- Pt₃S₃Se₅Sn (Pm, No. 6): rVV10 electronic density of states near the Fermi level (within about 0.4 eV) 0.182 states/eV per atom
- AlGa₄Ni (I4/mcm, No. 140), In substituting for Ga (In_Ga), 1/16 substitution: HSE06 hybrid DFT (remark: doubtful) electronic density of states near the Fermi level (within about 0.4 eV) 0.174 states/eV per atom
- CoAgCu6 (P4/mmm), neutral Co-on-Cu antisite (next to 4 Co and 8 Cu), 32-atom cell: BEEF-vdW electronic density of states near the Fermi level (within about 0.4 eV) 0.612 states/eV per atom, spin polarization near EF -52.95 %, total magnetization of the cell 6.75 μB, maximum local spin moment 1.700 μB
- AsMn₂Sb (P-6m2, No. 187), Bi substituting for Sb (Bi_Sb), x_Bi = 16.7%: DFT (PBEsol) electronic density of states near the Fermi level (within about 0.4 eV) 0.749 states/eV per atom, spin polarization near EF -27.68 %, total magnetization of the cell 32.92 μB, maximum local spin moment 2.818 μB
- IrMoO₅ (Amm2, No. 38): MS-PBEl (remark: doubtful) electronic density of states near the Fermi level (within about 0.4 eV) 0.313 states/eV per atom
- Ba₅Ca (P4/mmm, No. 123), neutral native Ca interstitial (Caᵢ), supercell size: 24 atoms: DFT (PBEsol) electronic density of states near the Fermi level (within about 0.4 eV) 1.478 states/eV per atom
- C₆Si₅W (Pmm2, No. 25), neutral missing W atom (v_W), supercell size: 48 atoms: DFT (PBEsol) electronic density of states near the Fermi level (within about 0.4 eV) 0.186 states/eV per atom
- In₃La₃Rh₂ (P31m, No. 157), Cd substituting for In (Cd_In), 1/9 substitution: HSE06 hybrid DFT electronic density of states near the Fermi level (within about 0.4 eV) 0.575 states/eV per atom